Calculated properties

SnGaHf4N2 in P-6m2, (11-20) facet, 6.4 Å thick by WC → calculated band gap 0.00 eV
NiTaP in Pnma by TM → calculated band gap 0.00 eV
Au3Pd4 in Immm, (010) facet, 3.9 Å thick by HISS → calculated band gap 0.00 eV
Ga2MoNb2 in P4/mbm, (101) facet, 9.3 Å thick by HSE → calculated band gap 0.00 eV
Ag2ThBa2Se5 in C2/m, (100) facet, 19.0 Å thick by HSE03 → calculated band gap 1.55 eV
Cs2LaBiSe4 in P2/m by LDA → calculated band gap 1.60 eV
YbMn2Ge2 in I4/mmm by HSE → calculated band gap 0.00 eV
Al2InAs3 in Cc, (010) facet, 6.2 Å thick by HSE03 → calculated band gap 0.95 eV